Computed values

Q: What does PBEsol+DMFT give for arsenic replacing aluminum in A15 V<sub>3</sub>Al (12.5% As-doped)?
A: The maximum long-time d-shell magnetic moment in the paramagnetic phase is 0.401 μ_B and the maximum instantaneous local moment of a d shell is 1.922 μ_B.

Q: What does PBEsol+DMFT give for the hafnium titanium chromium nitride HfTi<sub>3</sub>CrN<sub>4</sub> [Cm, no. 8]?
A: The maximum long-time d-shell magnetic moment in the paramagnetic phase is 1.022 μ_B, the maximum instantaneous local moment of a d shell is 2.200 μ_B and the quasiparticle mass renormalisation is 1.799.

Q: What does PBEsol+DMFT give for cadmium replacing iron in intermetallic FeIr<sub>3</sub> [Pm-3m, no. 221] (site fraction 1/8)?
A: The maximum long-time d-shell magnetic moment in the paramagnetic phase is 0.920 μ_B and the maximum instantaneous local moment of a d shell is 2.088 μ_B.

Task: estimate the PBEsol+DMFT result for Hf2Nb2S7Te [Cm].
Answer: maximum long-time d-shell magnetic moment in the paramagnetic phase 0.270 μ_B and maximum instantaneous local moment of a d shell 1.698 μ_B

Q: What does PBEsol+DMFT give for a (110)-oriented surface of titanium iridium oxide TiIrO<sub>4</sub> [I4<sub>1</sub>md, no. 109] (film thickness 6.9 Å)?
A: The maximum long-time d-shell magnetic moment in the paramagnetic phase is 0.030 μ_B, the maximum instantaneous local moment of a d shell is 1.168 μ_B and the quasiparticle mass renormalisation is 1.000.

Task: estimate the PBEsol+DMFT result for iodine replacing sulfur (site 4 of 4) in vanadium tantalum molybdenum sulfide V<sub>2</sub>TaMoS<sub>8</sub> [Pmm2, no. 25] (site fraction 1/16).
Answer: maximum long-time d-shell magnetic moment in the paramagnetic phase 0.478 μ_B and maximum instantaneous local moment of a d shell 1.854 μ_B

Q: What does PBEsol+DMFT give for a Co(0001) slab [P6/mmm, no. 191] (film thickness 5.6 Å)?
A: The maximum long-time d-shell magnetic moment in the paramagnetic phase is 1.441 μ_B, the maximum instantaneous local moment of a d shell is 1.831 μ_B and the quasiparticle mass renormalisation is 2.843.

Q: What does PBEsol+DMFT give for a (001)-oriented surface of scandium chromium telluride ScCr<sub>2</sub>Te<sub>4</sub> [C2/m, no. 12] (film thickness 12.2 Å)?
A: The maximum long-time d-shell magnetic moment in the paramagnetic phase is 4.361 μ_B and the maximum instantaneous local moment of a d shell is 4.441 μ_B.

Task: estimate the PBEsol+DMFT result for tellurium replacing selenium (site 2 of 3) in lanthanum manganese gallium selenide La<sub>3</sub>MnGaSe<sub>7</sub> [P6<sub>3</sub>, no. 173] (site fraction 1/28) (remark: not the ground state).
Answer: maximum long-time d-shell magnetic moment in the paramagnetic phase 4.746 μ_B and maximum instantaneous local moment of a d shell 4.773 μ_B

Q: What does PBEsol+DMFT give for a (001)-oriented surface of tantalum vanadium silicide TaV<sub>2</sub>Si<sub>6</sub> [C222, no. 21] (film thickness 6.4 Å)?
A: The maximum long-time d-shell magnetic moment in the paramagnetic phase is 0.718 μ_B, the maximum instantaneous local moment of a d shell is 2.015 μ_B and the quasiparticle mass renormalisation is 1.404.

Q: What does PBEsol+DMFT give for L12 Fe<sub>3</sub>Pt [Pm-3m, no. 221]?
A: The maximum long-time d-shell magnetic moment in the paramagnetic phase is 2.269 μ_B and the maximum instantaneous local moment of a d shell is 2.639 μ_B.

Task: estimate the PBEsol+DMFT result for V4Se7S [P3m1].
Answer: maximum long-time d-shell magnetic moment in the paramagnetic phase 0.852 μ_B, maximum instantaneous local moment of a d shell 1.977 μ_B and quasiparticle mass renormalisation 1.820

Task: estimate the PBEsol+DMFT result for the neutral cobalt vacancy in intermetallic Co<sub>2</sub>Pt [I4/mmm, no. 139] (supercell size: 27 atoms).
Answer: maximum long-time d-shell magnetic moment in the paramagnetic phase 1.344 μ_B and maximum instantaneous local moment of a d shell 1.808 μ_B

Task: estimate the PBEsol+DMFT result for the neutral sulfur vacancy (next to 1 Al, 1 Cu and 2 Ti) in copper aluminum titanium sulfide CuAlTiS<sub>4</sub> [Imma, no. 74] (supercell size: 28 atoms).
Answer: maximum long-time d-shell magnetic moment in the paramagnetic phase 0.403 μ_B and maximum instantaneous local moment of a d shell 1.504 μ_B

Q: What does PBEsol+DMFT give for intermetallic Ti<sub>2</sub>Ag [P2/m, no. 10]?
A: The maximum long-time d-shell magnetic moment in the paramagnetic phase is 0.499 μ_B, the maximum instantaneous local moment of a d shell is 1.743 μ_B and the quasiparticle mass renormalisation is 1.414.

Task: estimate the PBEsol+DMFT result for a (001)-oriented surface of calcium manganese nitride Ca<sub>2</sub>MnN<sub>3</sub> [P-1, no. 2] (film thickness 17.3 Å).
Answer: maximum long-time d-shell magnetic moment in the paramagnetic phase 1.033 μ_B and maximum instantaneous local moment of a d shell 2.029 μ_B

Task: estimate the PBEsol+DMFT result for an intermetallic Co<sub>2</sub>NiCu(11-20) slab [R3m, no. 160] (film thickness 3.7 Å).
Answer: maximum long-time d-shell magnetic moment in the paramagnetic phase 1.436 μ_B, maximum instantaneous local moment of a d shell 1.815 μ_B and quasiparticle mass renormalisation 3.659

Task: estimate the PBEsol+DMFT result for selenium replacing tellurium in VSiTe [P4/nmm, no. 129] (site fraction 1/8).
Answer: maximum long-time d-shell magnetic moment in the paramagnetic phase 0.338 μ_B and maximum instantaneous local moment of a d shell 1.909 μ_B

Task: estimate the PBEsol+DMFT result for RhNiP [P4/nmm].
Answer: maximum long-time d-shell magnetic moment in the paramagnetic phase 0.023 μ_B, maximum instantaneous local moment of a d shell 1.188 μ_B and quasiparticle mass renormalisation 1.146

Q: What does PBEsol+DMFT give for the (001) surface of KNaRu2O6 [C2/c] (6.8 Å film) (remark: not the ground state)?
A: The maximum long-time d-shell magnetic moment in the paramagnetic phase is 0.600 μ_B and the maximum instantaneous local moment of a d shell is 1.580 μ_B.

Task: estimate the PBEsol+DMFT result for a neutral titanium-on-iridium antisite defect in intermetallic Ti<sub>2</sub>CrIr [P4/mmm, no. 123] (supercell size: 32 atoms).
Answer: maximum long-time d-shell magnetic moment in the paramagnetic phase 0.650 μ_B and maximum instantaneous local moment of a d shell 2.125 μ_B

Task: estimate the PBEsol+DMFT result for Fe<sub>2</sub>GeSi [P4/mmm, no. 123].
Answer: maximum long-time d-shell magnetic moment in the paramagnetic phase 0.123 μ_B, maximum instantaneous local moment of a d shell 1.610 μ_B and quasiparticle mass renormalisation 1.266

Q: What does PBEsol+DMFT give for phosphorus replacing arsenic in platinum nickel arsenide Pt<sub>5</sub>NiAs [Pmmm, no. 47] (site fraction 1/4)?
A: The maximum long-time d-shell magnetic moment in the paramagnetic phase is 0.585 μ_B and the maximum instantaneous local moment of a d shell is 1.064 μ_B.

Q: What does PBEsol+DMFT give for the neutral nickel vacancy in Ti<sub>2</sub>Pt<sub>2</sub>NiCuZn<sub>2</sub> [P-4m2, no. 115] (supercell size: 32 atoms)?
A: The maximum long-time d-shell magnetic moment in the paramagnetic phase is 0.180 μ_B and the maximum instantaneous local moment of a d shell is 1.627 μ_B.

Task: estimate the PBEsol+DMFT result for CrPd2Au [P4/mmm].
Answer: maximum long-time d-shell magnetic moment in the paramagnetic phase 4.304 μ_B and maximum instantaneous local moment of a d shell 4.396 μ_B

Task: estimate the PBEsol+DMFT result for Mo substituting for Pt in PtS [P42/mmc] (12.5% Mo).
Answer: maximum long-time d-shell magnetic moment in the paramagnetic phase 3.369 μ_B and maximum instantaneous local moment of a d shell 3.555 μ_B

Q: What does PBEsol+DMFT give for L12 Ni<sub>3</sub>Ge?
A: The maximum long-time d-shell magnetic moment in the paramagnetic phase is 0.081 μ_B and the maximum instantaneous local moment of a d shell is 1.004 μ_B.

Task: estimate the PBEsol+DMFT result for silver replacing manganese (next to 4 Mn and 4 Si) in manganese silicide Mn<sub>3</sub>Si [Fm-3m, no. 225] (site fraction 1/24).
Answer: maximum long-time d-shell magnetic moment in the paramagnetic phase 2.296 μ_B and maximum instantaneous local moment of a d shell 2.748 μ_B

Q: What does PBEsol+DMFT give for the vanadium iron sulfide VFe<sub>4</sub>S<sub>4</sub> [I4/m, no. 87]?
A: The maximum long-time d-shell magnetic moment in the paramagnetic phase is 0.849 μ_B, the maximum instantaneous local moment of a d shell is 1.916 μ_B and the quasiparticle mass renormalisation is 2.214.

Task: estimate the PBEsol+DMFT result for Zn substituting for Ag in Ag2V3S6Te [P-62m] (1 in 6).
Answer: maximum long-time d-shell magnetic moment in the paramagnetic phase 0.264 μ_B and maximum instantaneous local moment of a d shell 1.824 μ_B

Q: What does PBEsol+DMFT give for the vanadium tin germanide V<sub>3</sub>Sn<sub>5</sub>Ge [C2, no. 5]?
A: The maximum long-time d-shell magnetic moment in the paramagnetic phase is 0.822 μ_B, the maximum instantaneous local moment of a d shell is 2.192 μ_B and the quasiparticle mass renormalisation is 1.732.

Q: What does PBEsol+DMFT give for an intermetallic FeAl(001) slab [Imma, no. 74] (film thickness 16.3 Å)?
A: The maximum long-time d-shell magnetic moment in the paramagnetic phase is 2.018 μ_B and the maximum instantaneous local moment of a d shell is 2.395 μ_B.